Calculated properties

Task: estimate the r²SCAN result for SnVO2 (R-3m).
Answer: volume 13.5 A^3/atom

Task: estimate the r2SCAN+rVV10 result for IrSbO3 (R-3, #148).
Answer: volume 15.0 A^3/atom